DFT results

| compound | system | method | remark | kinetic energy of the remaining atoms at the end of the simulation (285 fs) [eV] | final potential energy gain after 285 fs [eV] | total energy absorbed by the damping that represents the bulk at the final time of 285 fs [eV] |
|---|---|---|---|---|---|---|
| Si(100)-(2×1), with one H on each dimer atom | one impact of a neutral 25 eV Ne atom, incident along the normal, on a line that passes 1.92 Å from Si 1.2 Å below the top and 0.14 Å from Si 2.5 Å below the top, slab at 0 K | r2SCAN molecular dynamics | the slab is thin for this impact; one trajectory, not a mean | 3.88 | 13.03 | 6.35 |